With r2SCAN+rVV10, we obtain for Ba(PF6)2 (P1) a shortest P–F bond length of 1.55 Å and a shortest Ba–F bond length of 2.75 Å.

Calculations on KBaHI2 (P4/nmm) with r2SCAN+rVV10 yield a shortest Ba–H bond length of 2.73 Å and a shortest K–I bond length of 3.38 Å.

Calculations on Sr₂Pd₂Sn₃ (C2/m, no. 12) with DFT (r2SCAN) yield a shortest Pd–Sn bond length of 2.74 Å and a shortest Sr–Pd bond length of 3.15 Å.

Calculations on VS₂ (I4̄m2, no. 119) with DFT (r2SCAN) yield a shortest V–S bond length of 2.24 Å.

With DFT (r2SCAN), we obtain for CaMg2Au4Zn (R-3m) a shortest Au–Zn bond length of 2.62 Å, a shortest Mg–Au bond length of 2.74 Å and a shortest Ca–Au bond length of 3.11 Å.

With r2SCAN+rVV10, we obtain for SrSnOSe (Pnma, no. 62) a shortest Sn–O bond length of 2.02 Å, a shortest Sr–O bond length of 2.45 Å and a shortest Sn–Se bond length of 2.76 Å.

Calculations on Au₂ZnAl (C2/m, no. 12) with DFT (r2SCAN) yield a shortest Au–Al bond length of 2.71 Å and a closest Zn–Zn contact distance of 2.73 Å.

Calculations on PaPtBe (P6₃/mmc, no. 194) with DFT (r2SCAN) yield a shortest Pt–Be bond length of 2.45 Å and a shortest Pa–Pt bond length of 2.98 Å.

Calculations on K₄SrP₂S₈ (Ibam, no. 72) with r2SCAN+rVV10 yield a shortest P–S bond length of 2.03 Å, a shortest Sr–S bond length of 3.11 Å and a shortest K–S bond length of 3.12 Å.

With DFT (r2SCAN), we obtain for K3CdNp2O9 (P-3m1) a shortest Np–O bond length of 1.96 Å, a shortest Cd–O bond length of 2.28 Å and a shortest K–O bond length of 2.96 Å.

Calculations on SrGeV₂O₈ (C2/m, no. 12) with DFT (r2SCAN) yield a shortest V–O bond length of 1.65 Å, a shortest Ge–O bond length of 1.86 Å and a shortest Sr–O bond length of 2.57 Å.

With DFT (r2SCAN), we obtain for Ni₂Rh₆Zn (C2/c, no. 15) a shortest Ni–Rh bond length of 2.60 Å and a shortest Rh–Zn bond length of 2.64 Å.

Calculations on Bi₁₂O₁₆(AsO₄) (I23, no. 197) with DFT (r2SCAN) yield a shortest As–O bond length of 1.70 Å and a shortest Bi–O bond length of 2.11 Å.

Calculations on La2SnTe5 (Pbam) with r2SCAN+rVV10 yield a shortest Sn–Te bond length of 2.96 Å and a shortest La–Te bond length of 3.24 Å.

With DFT (r2SCAN), we obtain for ScMgNiPt (F4̄3m, no. 216) a shortest Mg–Ni bond length of 2.73 Å, a shortest Sc–Ni bond length of 2.73 Å and a shortest Sc–Pt bond length of 2.73 Å.

Calculations on La₂MgN₂Cl₂ (I4/mmm, no. 139) with DFT (r2SCAN) yield a shortest Mg–N bond length of 2.08 Å, a shortest La–N bond length of 2.58 Å and a shortest Mg–Cl bond length of 2.83 Å.